First-principles data

Ga₂NAs (R3m) / PBE+D3(BJ) / density of states within about 0.2 eV of the Fermi level 0.134 states/eV per atom
CuSnO₂ (P4mm) / DFT (LDA) / density of states within about 0.2 eV of the Fermi level 0.440 states/eV per atom / mean Fermi velocity 3.191 10⁵ m/s
α-AuO₂F₆, pressure: 2 GPa / r2SCAN+D3(BJ) (remark: doubtful: the cell may not be fully relaxed) / density of states within about 0.2 eV of the Fermi level 0.769 states/eV per atom
CoAg (Cmmm) / DFT-PBE / density of states within about 0.2 eV of the Fermi level 1.113 states/eV per atom / mean Fermi velocity 3.145 10⁵ m/s / spin polarisation near the Fermi level -74.90 % / largest spin moment on one atom 1.838 μB